Simulation summary

hybrid DFT (HSE06) gives Ca on Ga's site next to P on N's site in wurtzite GaN (P63mc) (charge 0, spin 1/2, about C3v symmetry, nucleus: Ga with 4 N at 1.94 to 1.95 Å, 4.48 Å from the atom with the most spin, mean of 6 alike) a quadrupole coupling eQVzz/h of ⁶⁹Ga of 3.36 MHz, a field-gradient asymmetry η of 0.15, a net spin on the atom (in its Voronoi cell) of 0.001 electrons, a net p spin on the atom (in its PAW sphere) of 0.001 electrons and a net d spin on the atom (in its PAW sphere) of 0.001 electrons.